First-principles data

With RPBE ΔSCF on r²SCAN+rVV10 geometries, we obtain for a surface Cu atom (bonded to 9 Cu, and to N of the adsorbate; 0.1 Å above the adsorbate-free surface's top heavy atom) beside intact adsorbed SiH2(NMe2)2 on bare Cu(111) surface (θ = 1.14 nm⁻²) (remark: its lab check passed, but had no case like this) a core-level Cu 2p3/2 binding energy (from the Fermi level, calibrated to one measured line) of 932.59 eV and a core-level Cu 2p3/2 binding-energy shift (relative to the substrate's own line) of -0.22 eV.